formula & space group & case & functional & remark & total spin magnetic moment of the cell [μ_B] & largest on-site spin moment [μ_B] \\
\hline
BaV3O8 & P21/m & Cl substituting for O (site 6 of 6), 3.12% Cl & DFT (r2SCAN) & - & 5 & 0.760 \\
CaZrV$_{2}$O$_{8}$ & I$\bar{4}$m2 & hafnium on the vanadium site (site 1 of 2), 1 in 6 & DFT (PBEsol) & doubtful: the moment doesn't fit the electron count, so bands are partly filled on this k-mesh & 0.863 & 0.098 \\
AgNCO & P21/m & Br substituting for C, 1 in 8 & DFT (r2SCAN) & - & 1 & 0.317 \\
Al$_{2}$PAs & P3m1 & tin on the aluminum site (site 5 of 8), 1 in 32 & hybrid DFT (HSE06) & doubtful & 0.500 & 0.093 \\
CsBeBr$_{3}$ & Cmc2$_{1}$ & selenium on the bromine site (next to 2 Be), 1 in 18 & GAM & - & 0.999 & 0.456 \\
YScAlInN$_{4}$ & Cm & carbon on the nitrogen site (next to 2 Al, 1 In, 1 Sc and 2 Y), 1 in 16 & DFT-LDA & - & 0.989 & 0.466 \\
TlSnGaF$_{6}$ & P3 & antimony on the tin site, 1 in 6 & hybrid DFT (HSE06) & - & 1 & 0.234 \\
Cs2Au2SnS4 & C2/c & Ga substituting for Sn, 1 in 4 & r2SCAN+rVV10 & - & 1 & 0.294 \\
ε-InSe & P-6m2 & Au substituting for Se (site 1 of 2), 1 in 16 & rVV10 & doubtful: the moment doesn't fit the electron count, so bands are partly filled on this k-mesh & 0.778 & 0.081 \\
Tl2MnSnTe4 & I-42m & neutral Sn vacancy, 32-atom cell & B3LYP & not the ground state & 16 & 4.402 \\
SrB$_{2}$MnO$_{6}$ & R$\bar{3}$ & selenium on the oxygen site, 1 in 24 & WC & - & 12 & 2.799 \\
MnB2TiO6 & R-3 & neutral H interstitial, 40-atom cell & LAK & - & 21 & 4.549 \\